First-principles data

HSE06 on r2SCAN geometries run on low-density amorphous structure of InGaZnO4 at 4.75 grams per cubic centimetre, O atom (bonded to 2 In and 1 Ga; 2.96 Å from the defect) at an O vacancy holding one H (charge -1; as H on metal; the missing O was bonded to 2 In and 1 Zn; nearest metals Zn at 1.8 Å, In at 2.3 Å, In at 2.3 Å, Ga at 3.2 Å and Ga at 3.7 Å) (remark: such values missed their lab check; a learned potential made the glass; metals trap two of the electrons, and in HSE06 such forms are almost never as stable as charge +1; the sign means little, as η is near 1) finished: ¹⁷O quadrupolar coupling constant C_Q = 5.60 MHz